First-principles data

[EAM (force field)] Fe2Ni7 in P-62m, -2.4% biaxial strain in the (10-10) plane: atomic volume = 11 Å³ per atom
[BEEF-vdW] cubic ordered MnRu2Sb0.25As0.75 in Pm-3m, no. 221, under uniaxial strain of -1.5% in the [001] direction: atomic volume = 14 Å³ per atom